hydroxylated (0001) slab of wurtzite ZnO (bridging OH: 5.6 nm⁻²), Zn atom (in HOZn; bonded to O, and to 2 O of the surface) of the adsorbed product of the step O-ZnMe* + H2O → O-Zn(OH)* + CH4 (earlier: ZnMe2 binds at O-H and loses Me as CH4), coverage 0.92 per nm² by HSE06 ΔSCF on r²SCAN+rVV10 geometries (remark: its lab check passed, but had no case like this; the slab has an unscreened polarization field; the slab's own field lowers the top's lines by roughly 0.2 eV against the substrate's; its calibration, in a metal, may not carry over; the product may have lower forms) → Zn 2p3/2 core ionization energy (relative to the vacuum level of the surface with no adsorbate, calibrated using one experimental peak) 1025.28 eV